Calculated properties

r2SCAN shifted to the HSE06 gap gives Li2MgZnAs2 (P-4m2) a real part of the refractive index at 589 nm with the electric field perpendicular to c of 3.31 and a refractive index nc at 589 nm of 3.30. r2SCAN+U shifted to the HSE06 gap predicts that Mn2Ag3LiO6 (C2/m, no. 12) has a static refractive index n(0) of 2.70, an ion-clamped dielectric constant of 7.30, an index of refraction at 589 nm of 3.01, a Δn (long-wavelength limit) of 0.087, a birefringence Δn at 589 nm of 0.159 and a direct absorption onset at α = 1 μm⁻¹ of 2.56 eV. r2SCAN shifted to the HSE06 gap+SOC predicts that YTlRb2Cl6 (P2_1/c, no. 14) has a direct absorption onset at α = 1 μm⁻¹ of 4.94 eV, a calculated offset of the absorption onset above the band gap of 0.04 eV, a direct absorption onset at α = 10 μm⁻¹ of 5.10 eV, a direct absorption coefficient at 589 nm of 0.00 per μm and a limiting efficiency of a 0.5-micrometre-thick solar cell based on the direct absorption spectrum of 0.0 %. HSE06 predicts that molybdenum(III) metaphosphate (Cc, no. 9) has a calculated bandgap of 4.1 eV. r2SCAN+rVV10 predicts that BaCaAsCl (R3m) has a distance to the convex hull of 60 meV per atom, a crystal binding energy relative to isolated atoms of 4.16 eV atom⁻¹ and a ρ of 3.85 g/cm³. r2SCAN+rVV10 predicts that C8H13NO3S (P21) has an atomic volume of 9 Å3/atom. r2SCAN gives MnAu5Zn4 (P4/mmm) an intraband plasma frequency of 7.61 eV, an RMS Fermi velocity of 11.3 ×10⁵ m/s, an interconnect figure of merit ρλ of 10.1 ×10⁻¹⁶ Ω m², an ωp,min of 6.92 eV, a largest principal value of ωp of 7.93 eV and a product of resistivity and electron mean free path along the most favourable axis of 9.10 ×10⁻¹⁶ Ω m². r2SCAN+rVV10 gives C13H15FO2 (P-1, no. 2) a hole effective mass along the b axis of 9.7 m0. r2SCAN gives PdAu2Sn4 (R-3m) an average volume of palladium atoms by Bader partitioning of 19.9 Å^3, an average volume of gold atoms by Bader partitioning of 24.6 Å^3 and an average volume of tin atoms by Bader partitioning of 22.9 Å^3. r2SCAN gives CaPt4In6 (I-42m) an average volume of calcium atoms by Bader partitioning of 14.9 Å^3, an average volume of platinum atoms by Bader partitioning of 24.9 Å^3 and an average volume of indium atoms by Bader partitioning of 21.6 Å^3. r2SCAN predicts that Y2PdPt (P21/m) has a Vzz(Pd) of -6.95 ×10²¹ V/m², an asymmetry parameter of the electric field gradient at Pd of 0.29, a magnitude of CQ(Pd) of 111 MHz and a highest pure quadrupole resonance frequency of palladium of 32.7 MHz. r2SCAN predicts that NbScAs2 (R3m, no. 160) has an absorption cross section per unit volume of a small sphere in water from 400 to 700 nm of 11 μm²/μm³ and an absorption cross section per unit volume of a small sphere in water from 700 to 1350 nm of 3.3 μm²/μm³.